Calculated properties

Ti4NiPt3Ge4 (P-43m, No. 215)
functional: PBEsol
polycrystalline longitudinal sound velocity: 5.257 km/s
S-wave velocity of the polycrystalline material: 2.736 km/s
elastic Debye temperature θD: 357.1 K

Ti8CO (Fm-3m, No. 225)
functional: PBEsol
polycrystalline longitudinal sound velocity: 7.557 km/s
S-wave velocity of the polycrystalline material: 4.214 km/s
elastic Debye temperature θD: 576.4 K

Ta2NbAu6 (R-3m, No. 166)
functional: PBEsol
polycrystalline longitudinal sound velocity: 4.178 km/s
S-wave velocity of the polycrystalline material: 2.041 km/s
elastic Debye temperature θD: 266.4 K

In4AlPN4 (Imm2, No. 44)
functional: PBEsol
polycrystalline longitudinal sound velocity: 5.687 km/s
S-wave velocity of the polycrystalline material: 2.949 km/s
elastic Debye temperature θD: 389.2 K

BaSr2Zn3O6 (C2)
functional: HSE06
polycrystalline longitudinal sound velocity: 5.197 km/s
S-wave velocity of the polycrystalline material: 2.585 km/s
elastic Debye temperature θD: 344.4 K

rock-salt calcium oxide (Fm-3m, No. 225)
functional: r²SCAN
polycrystalline longitudinal sound velocity: 8.235 km/s
S-wave velocity of the polycrystalline material: 4.959 km/s
elastic Debye temperature θD: 679.0 K
experiment: longitudinal speed of sound 8.12 km/s (rock salt, polycrystal), transverse speed of sound 4.928 km/s (rock salt, 298 K, Hill average of single-crystal constants, pulse ultrasonics), Debye temperature 673 K (rock salt, 298 K, from elastic constants, Hill average, pulse ultrasonics)

In3Ga3Sb2As3P (Cm, No. 8)
functional: PET-MAD-S 1.6 (machine-learned potential)
polycrystalline longitudinal sound velocity: 4.169 km/s
S-wave velocity of the polycrystalline material: 2.329 km/s
elastic Debye temperature θD: 257.3 K

Ga5P4As (Imm2, No. 44)
functional: PBEsol
polycrystalline longitudinal sound velocity: 5.821 km/s
S-wave velocity of the polycrystalline material: 3.399 km/s
elastic Debye temperature θD: 409.5 K

Ti4Ir3RhSb4 (P-43m, No. 215)
functional: PBEsol
polycrystalline longitudinal sound velocity: 5.086 km/s
S-wave velocity of the polycrystalline material: 2.583 km/s
elastic Debye temperature θD: 323.7 K

Al6SbAsTe4 (C2/m, No. 12)
functional: PBEsol
polycrystalline longitudinal sound velocity: 4.549 km/s
S-wave velocity of the polycrystalline material: 2.476 km/s
elastic Debye temperature θD: 289.6 K

In2GaAlSb3P (P1, No. 1)
functional: PBEsol
polycrystalline longitudinal sound velocity: 4.182 km/s
S-wave velocity of the polycrystalline material: 2.321 km/s
elastic Debye temperature θD: 250.4 K

KScTeSe (P1)
functional: PBEsol
polycrystalline longitudinal sound velocity: 3.961 km/s
S-wave velocity of the polycrystalline material: 2.303 km/s
elastic Debye temperature θD: 249.7 K

strontium aluminum niobate (Sr2AlNbO6) (Fm-3m, No. 225)
functional: PBEsol
polycrystalline longitudinal sound velocity: 7.724 km/s
S-wave velocity of the polycrystalline material: 4.508 km/s
elastic Debye temperature θD: 655.3 K

KNaO6At2 (R3, No. 146)
functional: PBEsol
polycrystalline longitudinal sound velocity: 3.733 km/s
S-wave velocity of the polycrystalline material: 2.103 km/s
elastic Debye temperature θD: 278.7 K

BeAg2I3Br (Cm, No. 8)
functional: PBEsol
polycrystalline longitudinal sound velocity: 2.277 km/s
S-wave velocity of the polycrystalline material: 1.123 km/s
elastic Debye temperature θD: 118.0 K

Er3InO (Pm-3m, No. 221)
functional: MACE-MPA-0 (machine-learned potential)
polycrystalline longitudinal sound velocity: 3.909 km/s
S-wave velocity of the polycrystalline material: 2.330 km/s
elastic Debye temperature θD: 274.9 K

Ca3SbBr2Cl (P4/mmm)
functional: PBEsol
polycrystalline longitudinal sound velocity: 4.286 km/s
S-wave velocity of the polycrystalline material: 2.512 km/s
elastic Debye temperature θD: 265.1 K

TaRhNi4 (F-43m, No. 216)
functional: SevenNet-0 (machine-learned potential)
polycrystalline longitudinal sound velocity: 5.152 km/s
S-wave velocity of the polycrystalline material: 2.334 km/s
elastic Debye temperature θD: 340.0 K

NbPdCu4 (F-43m)
functional: PET-OMat-S (machine-learned potential)
polycrystalline longitudinal sound velocity: 5.237 km/s
S-wave velocity of the polycrystalline material: 2.783 km/s
elastic Debye temperature θD: 391.8 K

K2CdZnF6 (Fm-3m, No. 225)
functional: PET-MAD-S 1.6 (machine-learned potential)
polycrystalline longitudinal sound velocity: 5.202 km/s
S-wave velocity of the polycrystalline material: 2.629 km/s
elastic Debye temperature θD: 356.7 K

Cs2MgSnCl6 (Fm-3m)
functional: PET-MAD-S 1.6 (machine-learned potential)
polycrystalline longitudinal sound velocity: 3.790 km/s
S-wave velocity of the polycrystalline material: 2.103 km/s
elastic Debye temperature θD: 224.3 K

Mg2SeTe (R-3m, No. 166)
functional: PBEsol
polycrystalline longitudinal sound velocity: 4.805 km/s
S-wave velocity of the polycrystalline material: 2.851 km/s
elastic Debye temperature θD: 330.7 K

Nb4Rh4SbP3 (P-43m, No. 215)
functional: PBEsol
polycrystalline longitudinal sound velocity: 5.175 km/s
S-wave velocity of the polycrystalline material: 1.563 km/s
elastic Debye temperature θD: 206.0 K

Al3InPAsSb2 (Amm2)
functional: PBEsol
polycrystalline longitudinal sound velocity: 4.895 km/s
S-wave velocity of the polycrystalline material: 2.707 km/s
elastic Debye temperature θD: 301.1 K

TiHfNbIr (F-43m, No. 216)
functional: SevenNet-0 (machine-learned potential)
polycrystalline longitudinal sound velocity: 4.081 km/s
S-wave velocity of the polycrystalline material: 0.881 km/s
elastic Debye temperature θD: 116.1 K

InSn3C3N (Pm, No. 6)
functional: PBEsol
polycrystalline longitudinal sound velocity: 5.942 km/s
S-wave velocity of the polycrystalline material: 3.420 km/s
elastic Debye temperature θD: 450.6 K

HfNbPd4 (Pmmm, No. 47)
functional: PBEsol
polycrystalline longitudinal sound velocity: 4.811 km/s
S-wave velocity of the polycrystalline material: 2.240 km/s
elastic Debye temperature θD: 297.9 K

InAl2SbAs2 (Cm)
functional: PBEsol
polycrystalline longitudinal sound velocity: 4.699 km/s
S-wave velocity of the polycrystalline material: 2.607 km/s
elastic Debye temperature θD: 290.2 K

HfTi2Rh3Ni2B (Amm2, No. 38)
functional: PBEsol
polycrystalline longitudinal sound velocity: 6.024 km/s
S-wave velocity of the polycrystalline material: 3.256 km/s
elastic Debye temperature θD: 460.6 K

Mg2CdTe2Se (Cmc2_1, No. 36)
functional: PBEsol
polycrystalline longitudinal sound velocity: 3.623 km/s
S-wave velocity of the polycrystalline material: 1.689 km/s
elastic Debye temperature θD: 179.7 K

Ba2ScTiO6 (Fm-3m, No. 225)
functional: PET-OMAD-S (machine-learned potential)
polycrystalline longitudinal sound velocity: 6.634 km/s
S-wave velocity of the polycrystalline material: 3.772 km/s
elastic Debye temperature θD: 525.7 K

ReCu4In (F-43m)
functional: HSE06
polycrystalline longitudinal sound velocity: 4.447 km/s
S-wave velocity of the polycrystalline material: 2.061 km/s
elastic Debye temperature θD: 290.2 K